* SrRhIr (Imma): r2SCAN shear modulus of elasticity 51.9 GPa, modulus of elasticity 139 GPa, Poisson ratio (ν) 0.33, density 11.2 g/cm³, B 139 GPa, universal anisotropy 0.13
* Al₈Ga (I4/mmm): r2SCAN shear modulus of elasticity 36.7 GPa, modulus of elasticity 96.9 GPa, Poisson ratio (ν) 0.32, density 3.29 g/cm³, B 89.3 GPa, universal anisotropy 0.04